Simulation summary

Within r²SCAN, MnFeCo3PtNi2 (#10) (+3.6% biaxial strain parallel to (001)) is found to have a density of states within about 0.2 eV of the Fermi level of 0.621 states/eV per atom, a spin polarisation near the Fermi level of -53.56 % and a largest spin moment on one atom of 3.509 μB.
Within rSCAN, δ′-Ti2N (I41/amd) is found to have a density of states within about 0.2 eV of the Fermi level of 0.427 states/eV per atom.
the barium zinc antimonide BaZnSb2 (#129) was studied in HSE06, where its density of states within about 0.2 eV of the Fermi level equals 0.093 states/eV per atom.
the Pd-Au-In compound PdAuIn4 (#123) was studied in MS-PBEl, where its density of states within about 0.2 eV of the Fermi level equals 0.321 states/eV per atom.
W2Nb3Ni (Pmmm) (on the lattice of W2Mo3Ni) was studied in HSE06, where its density of states within about 0.2 eV of the Fermi level equals 0.713 states/eV per atom.
LaB4C4 (#187) (+2.4% biaxial strain parallel to (0001)) was studied in PBEsol, where its density of states within about 0.2 eV of the Fermi level equals 0.446 states/eV per atom, its energy relative to the unstrained cell equals 23.37 meV/atom and its mean in-plane stress, positive in tension equals 11.74 GPa.
Within r²SCAN+rVV10, K2Al2O2TeS (#25) is found to have a density of states within about 0.2 eV of the Fermi level of 0.165 states/eV per atom.
the Mn-Cu-Zn compound MnCuZn6 (#123) (+3% biaxial strain parallel to (001)) was studied in LDA, where its density of states within about 0.2 eV of the Fermi level equals 0.335 states/eV per atom, its spin polarisation near the Fermi level equals -16.70 % and its largest spin moment on one atom equals 2.752 μB.
Within r²SCAN, the Al-Au compound AlAu7 (#10) is found to have a density of states within about 0.2 eV of the Fermi level of 0.313 states/eV per atom.
NbSn2S6 (C2/m) (+3% uniaxial strain along [001]) was studied in N12-SX, where its density of states within about 0.2 eV of the Fermi level equals 0.107 states/eV per atom.
the niobium vanadium chloride NbVCl6 (#225) was studied in SCAN, where its density of states within about 0.2 eV of the Fermi level equals 0.537 states/eV per atom, its spin polarisation near the Fermi level equals -99.84 % and its largest spin moment on one atom equals 2.441 μB.
Within PBEsol, the Y-Pt-In compound Y2Pt4In3 (#164) (remark: doubtful: it relaxed to a cell whose proportions differ from the given one's by over 8%) is found to have a density of states within about 0.2 eV of the Fermi level of 0.460 states/eV per atom.
the titanium aluminum carbide Ti2Al2C3 (#12) ([001], [010] shear strain component = +6.75%) was studied in PBEsol, where its density of states within about 0.2 eV of the Fermi level equals 0.351 states/eV per atom, its energy relative to the unstrained cell equals 15.38 meV/atom and its shear stress equals 6.499 GPa.
Within rMS-RPBEl, the Ti-Ni-Co compound TiNiCo2 (#123) (external pressure of 5 GPa) is found to have a density of states within about 0.2 eV of the Fermi level of 0.571 states/eV per atom, a mean Fermi velocity of 3.008 10⁵ m/s, a spin polarisation near the Fermi level of -81.20 % and a largest spin moment on one atom of 1.175 μB.
Sc3RhIr2Ge3 (Amm2) was studied in r²SCAN, where its density of states within about 0.2 eV of the Fermi level equals 0.300 states/eV per atom.
Within LAK, the Ti-Co-Au compound Ti3Co2Au3 (#189) ([11-20], [0001] shear strain component = +1.12%) is found to have a density of states within about 0.2 eV of the Fermi level of 0.656 states/eV per atom.
Within HSE06, the Nb-Ag compound NbAg4 (#166) is found to have a density of states within about 0.2 eV of the Fermi level of 0.393 states/eV per atom.
Within v2-sregTM, Ti4SnSiC2 (#187) (uniaxial strain ∥ [11-20]: -0.5%) is found to have a density of states within about 0.2 eV of the Fermi level of 0.407 states/eV per atom.
FeGeO2 (#129) (in the SnGeO2 lattice) was studied in rev-vdW-DF2, where its density of states within about 0.2 eV of the Fermi level equals 0.518 states/eV per atom, its spin polarisation near the Fermi level equals -54.21 % and its largest spin moment on one atom equals 2.816 μB.
Within PBEsol, the Fe-Co-Al compound FeCoAl2 (#123) is found to have a density of states within about 0.2 eV of the Fermi level of 0.744 states/eV per atom, a mean Fermi velocity of 2.991 10⁵ m/s, a spin polarisation near the Fermi level of -54.91 %, a largest spin moment on one atom of 0.477 μB, a magnetocrystalline anisotropy (positive for an easy axis) of 0.031 meV/atom and a magnetocrystalline anisotropy per volume (positive for an easy axis) of 0.442 MJ/m³.
Within WC, the Ba-Ni compound BaNi3 (#166) (+3% biaxial strain parallel to (0001)) is found to have a density of states within about 0.2 eV of the Fermi level of 1.093 states/eV per atom and a mean Fermi velocity of 2.437 10⁵ m/s.
Within rMS-RPBEl, the V-W compound VW2 (#11) is found to have a density of states within about 0.2 eV of the Fermi level of 0.583 states/eV per atom.
Ni7Cd (Fm-3m) was studied in PBEsol, where its density of states within about 0.2 eV of the Fermi level equals 1.346 states/eV per atom, its spin polarisation near the Fermi level equals -68.34 %, its shear modulus (Hill average) equals 87.22 GPa, its Young's modulus (Hill average) equals 228.4 GPa, its elastic constant C11 equals 267.0 GPa and its elastic constant C12 equals 166.2 GPa.
Within rSCAN, the Mo-Ru compound MoRu (#166) (in the MoAg lattice) is found to have a density of states within about 0.2 eV of the Fermi level of 1.198 states/eV per atom and a mean Fermi velocity of 4.584 10⁵ m/s.